DFT results

Task: estimate the r²SCAN+rVV10 result for ammonium metaarsenite (space group No. 14).
Answer: stiffness matrix element C11 48.1 GPa, stiffness matrix element C12 19.0 GPa, stiffness matrix element C13 17.0 GPa, stiffness matrix element C22 62.4 GPa, stiffness matrix element C23 19.0 GPa and stiffness matrix element C33 42.8 GPa

Task: estimate the DFT-r2SCAN result for CoCuRbSe3 (space group No. 11).
Answer: number of electrons in occupied 4p states per Rb atom 6.0, band center ε_4p − EF of occupied Rb states -11.61 eV, number of electrons in occupied 3d states per Cu atom 9.6, band center ε_3d − EF of occupied Cu states -2.60 eV, number of electrons in occupied 3d states per Co atom 7.7 and band center ε_3d − EF of occupied Co states -1.62 eV

Q: What does DFT-r2SCAN give for N5NpTa2 (space group No. 63)?
A: The E_hull is 80 meV atom⁻¹, the cohesive energy is 6.80 eV/atom, the volumetric mass density is 10.04 g cm⁻³ and the spin-orbit-corrected formation energy per atom is -1.287 eV/atom.

Q: What does DFT-r2SCAN give for Ag2F7Tc (space group No. 15)?
A: The magnetic moment per atom is 0.0 μ_B/atom.

Task: estimate the r²SCAN+rVV10 result for Bi6MnSe10 (space group No. 166).
Answer: Bader partial charge averaged over Bi sites 1.10 e, Bader partial charge averaged over Mn sites 1.18 e and Bader partial charge averaged over Se sites -0.78 e

Q: What does DFT-r2SCAN give for CdCu2S3SiTe (space group No. 8)?
A: The electron DOS mass mde is 0.21 m0, the effective conduction band density of states (300 K) is 2.4e+18 cm^-3, the energy separation between the two lowest conduction bands is 0.94 eV, the effective mass of a hole (m*h) is 0.92 m0, the hole DOS effective mass is 2.3 m0 and the effective density of states in the valence band at 300 K is 8.7e+19 cm^-3.

Q: What does DFT-r2SCAN give for Hf3Sb2ZnZr3 (space group No. 189)?
A: The V/N is 21 Å³ per atom.

Q: What does r²SCAN shifted to the HSE06 gap give for AgO12Pu3Rb4 (space group No. 229)?
A: The α_direct at λ = 589 nm is 0.00 per μm and the photovoltaic efficiency limit of a 0.5 μm film from direct optical transitions is 14.1 %.

Task: estimate the r²SCAN+rVV10 result for BaPd2Bi2 (space group I4/mmm).
Answer: DOS(EF) 0.39 per eV per atom

Task: estimate the DFT-HSE06 result for Se5Tl5U (space group No. 12).
Answer: calculated minimum direct band gap 1.57 eV

Q: What does DFT-r2SCAN give for AlInMgY (space group No. 47)?
A: The ratio of absorption cross-section to particle volume for a small sphere suspended in water at wavelengths of 400 to 700 nm is 13 μm²/μm³ and the ratio of absorption cross-section to particle volume for a small sphere suspended in water at wavelengths of 700 to 1350 nm is 5.1 μm²/μm³.

Q: What does DFT-r2SCAN give for Ag3F7Pb (space group No. 8)?
A: The ΔHf is -1.6 eV/atom.

Task: estimate the r²SCAN+rVV10 result for C3H5NO2SZn (space group No. 19).
Answer: stiffness matrix element C11 35.6 GPa, stiffness matrix element C12 11.7 GPa, stiffness matrix element C13 15.1 GPa, stiffness matrix element C22 51.2 GPa, stiffness matrix element C23 15.5 GPa and stiffness matrix element C33 51.9 GPa

Q: What does DFT-r2SCAN give for MgZnS2 (space group Cm)?
A: The hole effective mass along the b axis is 0.95 m0, the mh* (15° from a*) is 1.1 m0 and the effective hole mass along a direction tilted 15° from the c axis is 1.7 m0.

Task: estimate the DFT-r2SCAN result for CoGa4Pt3Y2 (space group No. 115).
Answer: yttrium electric field gradient (Vzz) 3.64 ×10²¹ V/m² and yttrium electric field gradient (EFG) asymmetry parameter 0.15

Q: What does DFT-r2SCAN give for Cd4CuLa2Ni (space group No. 38)?
A: The number of electrons in occupied 5d states per La atom is 2.8, the band center ε_5d − EF of occupied La states is -2.14 eV, the number of electrons in occupied 4f states per La atom is 0.2, the band center ε_4f − EF of occupied La states is -1.42 eV, the number of electrons in occupied 3d states per Ni atom is 9.0 and the band center ε_3d − EF of occupied Ni states is -1.63 eV.